Calculated properties

r²SCAN gives Ge2ON2 [Cmc21] a 1D u_rms(Ge) at 298 K of 0.063 Å, a 1D u_rms(O) at 298 K of 0.096 Å and a 1D u_rms(N) at 298 K of 0.078 Å.